[r2SCAN] a-InGaZnO (In:Ga:Zn = 1:1:2), O atom (bonded to 2 In and 1 Zn; 2.76 Å from the defect) at interstitial H (charge -1; as a hydroxyl; nearest metals Zn at 2.5 Å, Zn at 2.5 Å, Zn at 2.7 Å, Ga at 2.8 Å and In at 3.1 Å) (remark: not checked against measurements; a learned potential made the glass; it may ionize in a larger cell; metals trap two of the electrons, and in HSE06 such forms are almost never as stable as charge +1; includes a lasting rearrangement of the glass; without the cell's charged background, about 0.2 eV higher per unit of positive charge; with the core hole its sign may differ): initial-state O 1s core-level shift (CLS) from the mean O binding energy in the defect-free film = -0.45 eV, initial-state O 1s core-level binding energy shift relative to the same atom in the defect-free structure = -0.18 eV
[r2SCAN] amorphous Ga2O3, Ga atom (bonded to 4 O and 1 H; to 4 O without the defect; 1.78 Å from the defect) at interstitial H (charge -1; as H on metal; nearest metals Ga at 1.6 Å, Ga at 1.8 Å, Ga at 2.8 Å, Ga at 2.9 Å and Ga at 3.0 Å) (remark: such values missed their lab check; a learned potential made the glass; usually not the lowest form at this charge): ⁷¹Ga quadrupolar coupling constant C_Q = -20.7 MHz, quadrupolar asymmetry parameter η_Q = 0.41